First-principles data

amorphous SiO2 with 4.1 F per nm², ligand transfer F* + Al(CH3)3 → CH3* + AlF(CH3)2, which hands CH3 to a top Si atom (originally bonded to 3 O and 1 F), 1.45 nm² cell; ωB97M-V//r2SCAN+rVV10 with a CCSD(T) cluster correction (remark: r2SCAN+rVV10 missed its lab check on barriers; one patch of a glass that a learned potential made); activation barrier relative to the adsorbed state 0.99 eV; ETS relative to the separated reactants 0.37 eV; reverse activation barrier relative to the adsorbed products 1.72 eV; overall activation energy with desorption included, taken as the largest climb from any state to a later one 0.99 eV
Si(111), with one H on each top Si atom, etch step (*Si)SiH2(OH) + HCl(g) → *SiH + SiH2Cl(OH)(g) (HCl breaking the last Si-Si back bond), 1.15 nm² cell; HSE06-D3(BJ)//r2SCAN+rVV10 with a ωB97M-V cluster correction (remark: r2SCAN+rVV10 missed its lab check on barriers); activation barrier relative to the adsorbed reactants 1.61 eV; ETS (relative to separated reactants) 1.31 eV; Ea,rev (from adsorbed products) 2.38 eV